First-principles data

Y3In3AlGaN8 (Cm) was studied in DFT (LDA) (remark: doubtful), where its hole mass (harmonic mean over directions) equals 0.946 m_e. WMo (Imma) was studied in DFT (LDA), where its density of states within about 0.2 eV of the Fermi level equals 0.540 states/eV per atom and its mean Fermi velocity equals 7.184 10⁵ m/s. Within vdW-DF-cx, Bi substituting for S in S (P3121) (1 in 27) is found to have a theoretical widest gap near the Fermi level of 0.893 eV and a theoretical gap between filled and empty levels of 0.717 eV. Measurements on undoped S (orthorhombic, Fddd) find a band gap of 2.6 eV. Within DFT-PBEsol, the (10-11) surface of Mg3Cd (P63/mmc) (3.7 Å film) is found to have a work function of 3.60 eV. Within SevenNet-0 (machine-learned potential), neutral interstitial F (Fᵢ) in indium gallium oxide In₃GaO₆ (R3) (40 atoms per supercell, pure elements as reference) is found to have a formation energy of -0.12 eV. Within EAM (force field), W4Mo (Fmmm) is found to have a volume of 15.8 Å³/atom. Within DFT-PBEsol, the manganese nickel titanium oxide MnNiTi₂O₆ (R3) (remark: not the ground state) is found to have a lattice constant a of 5.042 Å and a lattice constant c of 13.84 Å. the yttrium thorium nitride Y₃ThN₄ (Pm3̄m) was studied in PET-MAD-S 1.6 (machine-learned potential), where its bulk modulus equals 146 GPa. Within DFT-PBE, the (112̄0) surface plane of Ge₄Si₃C (P3m1) (thickness t = 5.7 Å) is found to have a surface energy of 0.71 J/m2. Within EAM (force field), the (001) surface of AgCu (C2/m) (8.6 Å film) is found to have a surface energy of 1.19 J/m2. N on the O site (NO) (site 2 of 2) in dimagnesium silicate (P3̄m1) (dopant: N, 12.5%) was studied in DFT-PBEsol, where its net spin moment of the cell equals 1 μB and its largest spin moment on one atom equals 0.491 μB. YSc₃Cu₄ intermetallic (Im3̄m) was studied in DFT (r2SCAN), where its bulk modulus equals 89 GPa. Within DFT (r2SCAN), Ag on the Cd site (AgCd) (site 3 of 5) in Cd₅Se₂Te₃ (Cm) (1 in every 15 substituted) is found to have a lattice constant a of 7.782 Å, a lattice constant b of 4.496 Å, a lattice constant c of 18.68 Å, a mean distance from the doped site to its 4 nearest neighbours of 2.744 Å and a change in volume per atom of -0.873 %. Within DFT-PBEsol, the (010) surface plane of PdAuSn₈ intermetallic (C222) (thickness t = 11.5 Å) is found to have a mean distance to the nearest neighbour of 2.770 Å, a distance between the film's outermost nuclei of 8.533 Å and a shortest distance between two atoms of 2.730 Å. Within DFT-PBE, the (112̄0) surface plane of ZrSiC₂ (R3m) (thickness t = 5.0 Å) is found to have a work function of 3.57 eV. Within DFT-PBE, the (100) surface of SiGeO4 (Cmmm) (6.1 Å film) is found to have a mean distance to the nearest neighbour of 1.756 Å, a distance between the film's outermost nuclei of 5.853 Å and a shortest distance between two atoms of 1.673 Å. Within DFT-PBEsol, the (010) surface plane of hafnium tin oxide HfSnO₄ (P2₁/c) (thickness t = 7.2 Å) is found to have a theoretical band gap of 2.31 eV. Within PET-OMat-S (machine-learned potential), a neutral Ge vacancy in rutile GeO2 (P42/mnm) (24-atom cell, Ge-rich) is found to have a formation energy of 10.99 eV. TiSi₅C₆ (P3m1) was studied in DFT-PBE, where its theoretical widest gap near the Fermi level equals 1.067 eV and its theoretical gap between filled and empty levels equals 1.067 eV. Y₂Ga₂AlInN₆ (P1) was studied in DFT (LDA), where its volume equals 13.3 Å³/atom. Within DFT-PBEsol, the (101̄0) surface plane of tantalum niobium carbide Ta₂NbC₃ (P3̄m1) (thickness t = 13.7 Å) is found to have a density of states within about 0.2 eV of the Fermi level of 0.309 states/eV per atom. The (111) surface plane of cuprite (red copper oxide) (thickness t = 7.4 Å) was studied in PBEsol+D3, where its surface energy equals 1.36 J/m2. Within DFT-PBE, Al₅InGa₂P₂As₆ (Pm) is found to have a formation energy of -0.45 eV/atom. The (110) surface plane of thallium arsenide TlAs (F4̄3m) (thickness t = 6.7 Å) was studied in DFT-PBE, where its mean distance to the nearest neighbour equals 2.732 Å, its distance between the film's outermost nuclei equals 4.967 Å and its shortest distance between two atoms equals 2.715 Å.